Simulation summary

At the MACE-MPA-0 (machine-learned potential) level, Y2TlGaO6 in R3, #146 (remark: without LO-TO splitting) shows a highest zone-center phonon frequency of 561 cm-1.